When a 2D sheet of BiSb3Se2Te4 (No. 8) (1 layer) is calculated with r2SCAN+D3(BJ) (remark: doubtful), the hole effective mass mh* harmonically averaged over directions is 0.249 mₑ.
We ran rSCAN on a 2D sheet of tetradymite-type Sb2SeTe2 (1 layer) (remark: doubtful: it includes the strain energy of another functional's geometry) and found that its heat of formation is -0.17 eV/atom.
When ordered Sn0.5Si0.5O2 (No. 20) is calculated with HSE06 hybrid DFT, the calculated electronic band gap is 4.75 eV.
When a V_Ga^{0} center (site 2 of 2) in Ga2In2Se3Te (No. 156) (under -3% of biaxial strain in the (0001) plane (on the ordered crystal's own axes), 32-atom cell, from the pure elements) is calculated with PBE+D3(BJ), the defect formation energy is 1.73 eV.